Simulation summary

Ca2Ta2VO8 (C2/c, #15) by r2SCAN+U → field gradient Vzz (Ca) 4.39 ×10²¹ V/m², field gradient's asymmetry (Ca) 0.74, quadrupole coupling size (Ca) 4.33 MHz, highest NQR line (Ca) 0.873 MHz, field gradient Vzz (Ta) 6.53 ×10²¹ V/m², field gradient's asymmetry (Ta) 0.64
Ta4Ni2C (Fd-3m, #227) by r2SCAN → field gradient Vzz (Ni) -4.68 ×10²¹ V/m², field gradient's asymmetry (Ni) 0.00, quadrupole coupling size (Ni) 18.3 MHz, highest NQR line (Ni) 9.17 MHz, field gradient Vzz (C) -0.11 ×10²¹ V/m², field gradient's asymmetry (C) 0.00
CaHf4S8 (R-3m, #166) by r2SCAN → field gradient Vzz (Ca) -0.80 ×10²¹ V/m², field gradient's asymmetry (Ca) 0.00, quadrupole coupling size (Ca) 0.793 MHz, highest NQR line (Ca) 0.170 MHz
RaMn(AsO4)2 (C2/m, #12) by r2SCAN+U → field gradient Vzz (As) -5.97 ×10²¹ V/m², field gradient's asymmetry (As) 0.15, quadrupole coupling size (As) 44.9 MHz, highest NQR line (As) 22.5 MHz
Ba2Cu2S3 (C2/m) by r2SCAN+rVV10 → field gradient Vzz (Ba) -9.23 ×10²¹ V/m², field gradient's asymmetry (Ba) 0.12, quadrupole coupling size (Ba) 52.7 MHz, highest NQR line (Ba) 26.4 MHz, field gradient Vzz (Cu) 10.7 ×10²¹ V/m², field gradient's asymmetry (Cu) 0.14
Ca2Pt4AlSn3 (P-4m2, #115) by r2SCAN → field gradient Vzz (Ca) 0.94 ×10²¹ V/m², field gradient's asymmetry (Ca) 0.38, quadrupole coupling size (Ca) 0.927 MHz, highest NQR line (Ca) 0.196 MHz, field gradient Vzz (Al) -0.80 ×10²¹ V/m², field gradient's asymmetry (Al) 0.00
Na3PaSe4 (Cmmm, #65) by r2SCAN+rVV10 → field gradient Vzz (Pa) -23.7 ×10²¹ V/m², field gradient's asymmetry (Pa) 0.79
BaAgZnIn2 (Imm2, #44) by r2SCAN → field gradient Vzz (Ba) -2.38 ×10²¹ V/m², field gradient's asymmetry (Ba) 0.99, quadrupole coupling size (Ba) 13.6 MHz, highest NQR line (Ba) 7.81 MHz, field gradient Vzz (Ag) 3.01 ×10²¹ V/m², field gradient's asymmetry (Ag) 0.31